nickel monosilicide (Pnma), off-center O on the Ni site; DFT-r2SCAN (remark: not checked against measurements); ΔEf relative to the most stable O site (Ni-rich limit set by E_f = 0 for a native defect): 0.61 eV